Computed values

We ran PBEsol on the (11-20) RhCo surface (No. 187) (5.2 Å film) (remark: doubtful) and found that its density of electronic states g(E) within roughly 0.2 eV on either side of the Fermi level is 1.305 states/eV per atom and its spin polarization near the Fermi level is -51.76 %.

We ran HSE06@PBE on the (100) surface of orthorhombic ZnGeN2 (Pna21) (13.6 Å film) and found that its conduction band minimum below the vacuum level is 4.0 eV.

When the (111) L12 scandium trialuminide surface (No. 221) (7.1 Å film) is calculated with PBEsol, the surface energy per unit area is 1.4 J/m2.

We ran PBE on InAl4Sb5 (No. 44) and found that its lowest optical phonon frequency at Γ (imaginary shown as negative) is 40.82 1/cm.

When the (100) face of güggenite (MgCu2O3) (4.1 Å film) is calculated with PBE, the surface energy per unit area is 0.8 J/m2.

We ran PBE on a neutral Hf vacancy in Hf2Si (I4/mcm) (24-atom cell, Si-rich) (remark: doubtful: it includes the strain energy of another functional's geometry) and found that its ΔEf is 3.1 eV.

When the (100) D022-TiGa3 surface (No. 139) (7.6 Å film) is calculated with PBE+rVV10L (remark: doubtful: it includes the strain energy of another functional's geometry), the surface energy per unit area is 1.7 J/m2.

We ran PBE on the (11-20) GaAl3N3P surface (No. 156) (8.3 Å film) and found that its average nearest-neighbour interatomic distance is 1.929 angstrom, its slab thickness d between the centres of the outermost atoms is 8.158 angstrom and its min. internuclear distance is 1.786 angstrom.

We ran PBEsol on a Ta-for-W substitution (TaW) (site 1 of 2) in TiW4Ru5 (No. 123) (25% Ta) and found that its density of electronic states g(E) within roughly 0.4 eV on either side of the Fermi level is 0.879 states/eV per atom.

We ran PBEsol on the (10-10) surface of Cd3SSe2 (P-3m1) (13.6 Å film) and found that its density of electronic states g(E) within roughly 0.2 eV on either side of the Fermi level is 0.045 states/eV per atom.

When GaAlN2 (No. 8) is calculated with PET-OMAD-S (machine-learned potential), the average volume per atom is 11 Å^3/atom.

We ran LDA on a Bi-for-S substitution (BiS) (next to 3 Nb) in NbWS4 (No. 187) (1 in 16) and found that its density of electronic states g(E) within roughly 0.4 eV on either side of the Fermi level is 0.305 states/eV per atom.